Computed values

| formula | symmetry | theory | heat of formation [eV atom⁻¹] |
|---|---|---|---|
| Nb2Te5 | P2_1/m, monoclinic | r²SCAN+rVV10 | -0.48 |
| CdSiAsP | I212121 | HSE06 | -0.23 |
| BiFe2O5 | Pbam, orthorhombic | r²SCAN+U | -1.47 |
| BeMn8SiB10O24Te2 | P-4, tetragonal | r²SCAN+U | -2.38 |
| Ti2Fe4GeSb | P4/mmm, tetragonal | r²SCAN | -0.19 |
| LuCuO3 | P2_12_12_1, orthorhombic | r²SCAN+U | -2.26 |
| SrGa2BiAs | C2/m | r²SCAN+rVV10 | -0.56 |
| Pa2CrSi2 | Immm, orthorhombic | r²SCAN | -0.41 |
| Nb3Mo2C | C2/m, monoclinic | r²SCAN | -0.31 |
| CaPb2IrO6 | P2_1/c, monoclinic | r²SCAN | -1.52 |
| Ca2Cu2O5 | Pna2_1, orthorhombic | r²SCAN | -1.87 |
| Rb2GeF6 | P4/mmm, tetragonal | r²SCAN | -2.72 |